ordered MoSe₁.₇₅S₀.₂₅, neutral Mo-site vacancy (next to 6 Se) in a sheet, 36-atom supercell
functional: DFT (r2SCAN)
remark: doubtful
work function: 5.08 eV

ordered Hf₀.₇₅Zr₀.₂₅Al₃ (Amm2)
functional: SCAN
calculated electronic band gap: 0.00 eV

Bi3Sb3Se4Te5, sheet
functional: HSE06@PBE
calculated widest gap in the density of states around EF: 1.222 eV
calculated E_LUMO − E_HOMO: 1.222 eV

(001)-oriented NiAsSe surface (P2₁3), 8.8 Å thick
functional: PET-OMat-S (machine-learned potential)
γ_surf: 0.45 J/m^2